Nb2O2F3 (space group #15), (001) surface plane, 13.4 Å slab
functional: DFT-HSE06
work function Φ: 4.07 eV

CaY3Zr2N6 (space group #12), (100) surface plane, 21.3 Å slab
functional: optB88-vdW
work function Φ: 2.62 eV

Pd2Au5Ag2, (001) slab, around 8 Å in thickness, indices relative to the ordered structure's axes, outermost Au exchanged for Hg
functional: DFT-r2SCAN
work function Φ: 4.45 eV

Co2PtTe6 (space group P-31m), (11-20) surface, 13.4 Å film
functional: DFT-PBEsol
work function Φ: 4.90 eV

ZrTa8Nb2, (001) slab, around 7 Å in thickness, indices relative to the ordered structure's axes, outermost Ta exchanged for V
functional: DFT-r2SCAN
work function Φ: 3.82 eV

HfZrAg (space group #107), (100) surface plane, 4.8 Å slab
functional: DFT-r2SCAN
work function Φ: 3.62 eV

TaNi2P2 (space group #164), (10-11) surface plane, 13.8 Å slab
functional: DFT-r2SCAN
work function Φ: 4.54 eV

VNi2Zn (space group #123), (110) surface plane, 9.0 Å slab
functional: DFT-r2SCAN
work function Φ: 4.55 eV